Computed values

* GaHfZr2N4 (P2/m): DFT (PBEsol) mean density of states in a window of roughly ±0.2 eV centred on EF 0.308 states/eV per atom, shear modulus (VRH average) 123.8 GPa, isotropic Young's modulus in the Voigt–Reuss–Hill (VRH) scheme 318.1 GPa, Poisson's ratio νH in the Hill approximation 0.285, vL (polycrystal) 6.769 km/s, transverse sound velocity vt of the polycrystalline aggregate 3.711 km/s
* V5Te2 (I4/mmm): r2SCAN+D3(BJ) mean density of states in a window of roughly ±0.2 eV centred on EF 0.912 states/eV per atom